Crystal & Space group & System & Method & Calculated band gap [eV] \\
\hline
Y4Ru3In & P4/mmm & on the lattice of Sc4Ru3In & DFT (r2SCAN) & 0.00 \\
BiAlO$_3$ & P4mm & - & r2SCAN+D3(BJ)-ATM & 2.35 \\